DFT results

With r2SCAN+rVV10+SOC, we obtain for Na substituting for Ca in Ba3Sr3Ca in P63/m (16.7% Na) a density of electronic states g(E) within roughly 0.4 eV on either side of the Fermi level of 1.448 states/eV per atom.
With PET-OMAD-S (machine-learned potential), we obtain for Ga_Y× in Y₂PtCu₄Ga₃ in P4̄m2 (30-atom supercell, referenced to the pure elements) a defect formation enthalpy ΔH_f of 2.56 eV.
With r2SCAN+rVV10, we obtain for a neutral F vacancy (site 1 of 9) in Li3VF6 in C2/c (60-atom cell) a total spin moment m_s of the cell of 13 Bohr magnetons and a largest local magnetic moment (spin contribution) of 2.039 Bohr magnetons.
Calculations on Rb₂NaMnH₆ in P3̄m1 with HISS (remark: doubtful) yield a calculated widest gap in the density of states around E_F of 3.554 eV.
Calculations on Fe_Sn in ordered Sn₀.₂₅Ge₀.₂₅Si₀.₅O₂ in P2 (1 out of 4) with DD-RSH-CAM yield a calculated ε(lowest unoccupied) − ε(highest occupied) of 2.410 eV, a total spin moment m_s of the cell of 4 Bohr magnetons and a largest local magnetic moment (spin contribution) of 4.177 Bohr magnetons.
With DFT (PBEsol), we obtain for the Cr₂Mn₃Al (110) surface in P4/mmm (4.0 Å thick) (remark: doubtful) a workfunction of 4.79 eV.
Calculations on In4HfTiSe6 in Pm with hybrid DFT (HSE06) (remark: doubtful: it includes the strain energy of another functional's geometry) yield a mixing energy relative to In₂TiSe₃ and In₂HfSe₃ in the P21/m structure of 3.171 meV atom⁻¹.
Calculations on HfAuIn in P6̄m2 with BEEF-vdW yield a calculated E_gap of 0.00 eV.